{"formula": "trigonal Br6 Cs1 Tl1 W1", "sg": "No. 163", "xc": "r2SCAN+U+rVV10", "principal component of the electric field gradient at the tungsten site [×10²¹ V/m²]": 28.9, "(Vxx − Vyy)/Vzz at the W site": 0.00, "principal component of the electric field gradient at the bromine site [×10²¹ V/m²]": 27.0, "(Vxx − Vyy)/Vzz at the Br site": 0.32, "magnitude of CQ(Br) [MHz]": 202, "maximum bromine nuclear quadrupole resonance (NQR) frequency [MHz]": 103}
{"formula": "Y2Zr", "sg": "C2/m", "xc": "r2SCAN", "principal component of the electric field gradient at the zirconium site [×10²¹ V/m²]": 5.33, "(Vxx − Vyy)/Vzz at the Zr site": 0.81, "magnitude of CQ(Zr) [MHz]": 22.7, "maximum zirconium nuclear quadrupole resonance (NQR) frequency [MHz]": 6.19}
{"formula": "triclinic F6 Fe1 Ge1", "sg": "No. 2", "xc": "r2SCAN+U", "principal component of the electric field gradient at the iron site [×10²¹ V/m²]": 20.5, "(Vxx − Vyy)/Vzz at the Fe site": 0.07, "principal component of the electric field gradient at the germanium site [×10²¹ V/m²]": 1.63, "(Vxx − Vyy)/Vzz at the Ge site": 0.68, "magnitude of CQ(Ge) [MHz]": 7.73, "maximum germanium nuclear quadrupole resonance (NQR) frequency [MHz]": 1.24}
{"formula": "orthorhombic Li1 S4 Sc1 Te1", "sg": "No. 74", "xc": "r2SCAN", "principal component of the electric field gradient at the lithium site [×10²¹ V/m²]": 0.047, "(Vxx − Vyy)/Vzz at the Li site": 0.87, "magnitude of CQ(Li) [MHz]": 0.045, "maximum lithium nuclear quadrupole resonance (NQR) frequency [MHz]": 0.025, "principal component of the electric field gradient at the scandium site [×10²¹ V/m²]": 1.04, "(Vxx − Vyy)/Vzz at the Sc site": 0.24}
{"formula": "cubic Ge6 Hf4 Mn7", "sg": "No. 229", "xc": "r2SCAN", "principal component of the electric field gradient at the hafnium site [×10²¹ V/m²]": 23.7, "(Vxx − Vyy)/Vzz at the Hf site": 0.00, "magnitude of CQ(Hf) [MHz]": 1930, "maximum hafnium nuclear quadrupole resonance (NQR) frequency [MHz]": 414, "principal component of the electric field gradient at the germanium site [×10²¹ V/m²]": 3.35, "(Vxx − Vyy)/Vzz at the Ge site": 0.00}
{"formula": "cubic Au1 Ir1 Ti6", "sg": "No. 200", "xc": "r2SCAN", "principal component of the electric field gradient at the titanium site [×10²¹ V/m²]": 4.77, "(Vxx − Vyy)/Vzz at the Ti site": 0.56, "magnitude of CQ(Ti) [MHz]": 28.5, "maximum titanium nuclear quadrupole resonance (NQR) frequency [MHz]": 5.91}
{"formula": "tetragonal Ag1 Cu1 La1 Y1", "sg": "No. 99", "xc": "r2SCAN", "principal component of the electric field gradient at the copper site [×10²¹ V/m²]": 0.06, "(Vxx − Vyy)/Vzz at the Cu site": 0.00, "magnitude of CQ(Cu) [MHz]": 0.326, "maximum copper nuclear quadrupole resonance (NQR) frequency [MHz]": 0.163, "principal component of the electric field gradient at the silver site [×10²¹ V/m²]": -2.26, "(Vxx − Vyy)/Vzz at the Ag site": 0.00}
{"formula": "Pd8Sb2S", "sg": "C2/m", "xc": "r2SCAN", "principal component of the electric field gradient at the antimony site [×10²¹ V/m²]": 4.13, "(Vxx − Vyy)/Vzz at the Sb site": 0.00, "magnitude of CQ(Sb) [MHz]": 54.2, "maximum antimony nuclear quadrupole resonance (NQR) frequency [MHz]": 16.3, "principal component of the electric field gradient at the sulfur site [×10²¹ V/m²]": -1.47, "(Vxx − Vyy)/Vzz at the S site": 0.30}
{"formula": "BiPdIrO6", "sg": "P42nm", "xc": "r2SCAN", "principal component of the electric field gradient at the bismuth site [×10²¹ V/m²]": 18.0, "(Vxx − Vyy)/Vzz at the Bi site": 0.00, "magnitude of CQ(Bi) [MHz]": 183, "maximum bismuth nuclear quadrupole resonance (NQR) frequency [MHz]": 30.5}
{"formula": "hexagonal Co1 Sn1 Zr1", "sg": "No. 189", "xc": "r2SCAN", "principal component of the electric field gradient at the zirconium site [×10²¹ V/m²]": 3.37, "(Vxx − Vyy)/Vzz at the Zr site": 0.69, "magnitude of CQ(Zr) [MHz]": 14.4, "maximum zirconium nuclear quadrupole resonance (NQR) frequency [MHz]": 4.00, "principal component of the electric field gradient at the tin site [×10²¹ V/m²]": -4.43, "(Vxx − Vyy)/Vzz at the Sn site": 0.09}
{"formula": "cubic Al2 C1 Cu1 Ti3", "sg": "No. 227", "xc": "r2SCAN", "principal component of the electric field gradient at the titanium site [×10²¹ V/m²]": -7.05, "(Vxx − Vyy)/Vzz at the Ti site": 0.08, "magnitude of CQ(Ti) [MHz]": 42.1, "maximum titanium nuclear quadrupole resonance (NQR) frequency [MHz]": 9.02, "principal component of the electric field gradient at the copper site [×10²¹ V/m²]": 0.16, "(Vxx − Vyy)/Vzz at the Cu site": 0.00}
{"formula": "Ca2RhHfO6", "sg": "P21/c", "xc": "r2SCAN", "principal component of the electric field gradient at the calcium site [×10²¹ V/m²]": -2.12, "(Vxx − Vyy)/Vzz at the Ca site": 0.22, "magnitude of CQ(Ca) [MHz]": 2.09, "maximum calcium nuclear quadrupole resonance (NQR) frequency [MHz]": 0.445, "principal component of the electric field gradient at the rhodium site [×10²¹ V/m²]": -15.2, "(Vxx − Vyy)/Vzz at the Rh site": 0.19}
{"formula": "monoclinic Br2 Cl4 K2 Pu1", "sg": "No. 12", "xc": "r2SCAN+U", "principal component of the electric field gradient at the potassium site [×10²¹ V/m²]": -0.36, "(Vxx − Vyy)/Vzz at the K site": 0.92, "magnitude of CQ(K) [MHz]": 0.530, "maximum potassium nuclear quadrupole resonance (NQR) frequency [MHz]": 0.300, "principal component of the electric field gradient at the bromine site [×10²¹ V/m²]": 10.7, "(Vxx − Vyy)/Vzz at the Br site": 0.01}
{"formula": "Gd6AmO12", "sg": "R-3", "xc": "r2SCAN", "principal component of the electric field gradient at the gadolinium site [×10²¹ V/m²]": -21.3, "(Vxx − Vyy)/Vzz at the Gd site": 0.42, "magnitude of CQ(Gd) [MHz]": 654, "maximum gadolinium nuclear quadrupole resonance (NQR) frequency [MHz]": 336}
{"formula": "Sc3Ag4Sn4", "sg": "Immm", "xc": "r2SCAN", "principal component of the electric field gradient at the silver site [×10²¹ V/m²]": -2.54, "(Vxx − Vyy)/Vzz at the Ag site": 0.25}
{"formula": "tetragonal As1 Cs2 P1 Yb2", "sg": "No. 99", "xc": "r2SCAN+rVV10", "principal component of the electric field gradient at the arsenic site [×10²¹ V/m²]": 3.53, "(Vxx − Vyy)/Vzz at the As site": 0.00, "magnitude of CQ(As) [MHz]": 26.6, "maximum arsenic nuclear quadrupole resonance (NQR) frequency [MHz]": 13.3, "principal component of the electric field gradient at the phosphorus site [×10²¹ V/m²]": 1.46, "(Vxx − Vyy)/Vzz at the P site": 0.00}